compound, functional, remark, result
Al(CH3)2(a) + RuCl2(CO)3(a) → Al(CH3)2Cl(a) + RuCl(CO)3(a) on a Ru(0001) surface, harmonic transition-state theory on r²SCAN+rVV10//rev-vdW-DF2, "the same calculation in rev-vdW-DF2 missed its lab check on barriers; only an estimate, as no saddle converged", "200 °C forward rate constant per site at unit coverages, log10(k/s⁻¹) 10.8; 300 °C forward rate constant per site at unit coverages, log10(k/s⁻¹) 10.9; 400 °C forward rate constant per site at unit coverages, log10(k/s⁻¹) 11.0; log10 of the reverse rate constant in s⁻¹ at 300 °C, per site at unit coverages 7.5"
SiH3Br* → SiH2Br* + H* on Mo(110), harmonic transition-state theory on optB88-vdW//rev-vdW-DF2, the same calculation in rev-vdW-DF2 missed its lab check on barriers; it probably has a faster way to split; no saddle was found on the path, "log10 k_fwd (s⁻¹) at 200 °C 13.0; log10 k_fwd (s⁻¹) at 300 °C 13.1; log10 k_fwd (s⁻¹) at 400 °C 13.1; log10 of the reverse rate constant in s⁻¹ at 300 °C, per site at unit coverages 9.5; base-10 logarithm of the reactive sticking coefficient at 300 °C 0.0"